## Zr2ZnP (P2_1/m, monoclinic)
DFT-r2SCAN results
stiffness coefficient c44: 138 GPa
stiffness coefficient c55: 83.1 GPa
stiffness coefficient c66: 80.1 GPa
stiffness coefficient c15: -22.8 GPa
stiffness coefficient c25: 14.4 GPa
stiffness coefficient c35: -2.2 GPa

## CuNiTe (F-43m)
DFT-r2SCAN results
stiffness coefficient c11: 135 GPa
stiffness coefficient c12: 103 GPa
stiffness coefficient c44: 28.2 GPa

## TaV2Te6 (C2/m, monoclinic)
r²SCAN+rVV10 results
stiffness coefficient c46: 2.8 GPa

## Rb2Mg3SiAs4 (C222)
r²SCAN+rVV10 results
stiffness coefficient c11: 73.4 GPa
stiffness coefficient c12: 12.2 GPa
stiffness coefficient c13: 18.5 GPa
stiffness coefficient c22: 38.4 GPa
stiffness coefficient c23: 10.7 GPa
stiffness coefficient c33: 70.6 GPa

## CuFeAlO4 (P2_1, monoclinic)
r²SCAN+U results
stiffness coefficient c11: 352 GPa
stiffness coefficient c12: 160 GPa
stiffness coefficient c13: 118 GPa
stiffness coefficient c22: 209 GPa
stiffness coefficient c23: 204 GPa
stiffness coefficient c33: 306 GPa

## Ca2Ni3RuSi4 (P-4m2, tetragonal)
DFT-r2SCAN results
stiffness coefficient c11: 213 GPa
stiffness coefficient c12: 78.7 GPa
stiffness coefficient c13: 93.8 GPa
stiffness coefficient c33: 177 GPa
stiffness coefficient c44: 77.6 GPa
stiffness coefficient c66: 76.8 GPa

## Nb5AlSb2 (I4/mcm, tetragonal)
DFT-r2SCAN results
stiffness coefficient c11: 320 GPa
stiffness coefficient c12: 115 GPa
stiffness coefficient c13: 96.5 GPa
stiffness coefficient c33: 291 GPa
stiffness coefficient c44: 84.6 GPa
stiffness coefficient c66: 96.9 GPa

## K2Co(SeO4)2·2H2O (P-1, triclinic)
r²SCAN+U results
stiffness coefficient c44: 14.2 GPa
stiffness coefficient c55: 15.1 GPa
stiffness coefficient c66: 21.4 GPa
stiffness coefficient c14: 8.2 GPa
stiffness coefficient c15: -0.6 GPa
stiffness coefficient c16: -7.9 GPa

## Ca2Ir2Zn3Sn (Cm, monoclinic)
DFT-r2SCAN results
stiffness coefficient c11: 86.0 GPa
stiffness coefficient c12: 32.3 GPa
stiffness coefficient c13: 31.5 GPa
stiffness coefficient c22: 118 GPa
stiffness coefficient c23: 75.6 GPa
stiffness coefficient c33: 87.9 GPa

## Ta5Rh (C2/m, monoclinic)
DFT-r2SCAN results
stiffness coefficient c11: 339 GPa
stiffness coefficient c12: 168 GPa
stiffness coefficient c13: 156 GPa
stiffness coefficient c22: 324 GPa
stiffness coefficient c23: 172 GPa
stiffness coefficient c33: 347 GPa

## ZrCu2As2 (P-3m1, trigonal)
DFT-r2SCAN results
stiffness coefficient c11: 206 GPa
stiffness coefficient c12: 78.3 GPa
stiffness coefficient c13: 78.4 GPa
stiffness coefficient c33: 187 GPa
stiffness coefficient c44: 27.7 GPa
stiffness coefficient c14: 11.9 GPa

## La2RhAg (P2_1/m, monoclinic)
DFT-r2SCAN results
stiffness coefficient c46: 1.7 GPa